DFT results

Compound  Symmetry  Case  Functional  Calculated bandgap energy [eV]  measured
monoclinic V<sub>6</sub>C<sub>5</sub>  C2/m  (110) face, 8.4 Å film  DFT-HSE06  0.00  bulk V6C5 (phase not stated): band gap 0 eV (metallic, no gap)
HfMoZr4N6  Pm  -  HISS  0.00  -
mercuric fluoride (HgF<sub>2</sub>)  Fm-3m  (110) face, 9.8 Å film  DFT-PBEsol  1.04  -
LiOsF<sub>6</sub>  R-3  (10-10) face, 4.6 Å film  HISS  4.14  -
Zr<sub>2</sub>TiSiO<sub>8</sub>  Pm  -  DD-RSH-CAM  5.62  -
V<sub>2</sub>MoTe<sub>6</sub>  C2/m  -  PBEsol+DMFT  0.00  -
Pd<sub>4</sub>Au<sub>5</sub>  -  (100)-oriented film, about 8 Å thick ({110} on the underlying cubic axes), with Zn for the outermost Au  HSE12s+SOC  0.00  -
boron phosphide (BP)  P4<sub>2</sub>/mnm  -  GW (G₀W₀@HSE06)  1.32  BP (sphalerite): band gap 2.1 eV (298 K, approximate)